According to r2SCAN with HSE06 band edges, substitutional Mo on the vanadium site (Mo(V)) in brannerite cadmium metavanadate (remark: further charges may be stable) has a no. of unpaired electrons for defect charge +1 of 0.00 and a no. of unpaired electrons for defect charge 0 of 1.

According to r2SCAN, the (110) surface of Ag2BeSiSe4 [I-4] (ending in half a plane of AgBe over Se, from the bulk band edges) has an ionization potential (IP) of 5.77 eV.